DFT results

rev-vdW-DF2 predicts that VSnS2Se2 in P3m1 has an average volume per atom of 22 Å3/atom.

LAK gives Ir2Pd2GeSi3 in Pm (remark: doubtful: it includes the strain energy of another functional's geometry) a formation energy per atom of -0.5 eV atom⁻¹.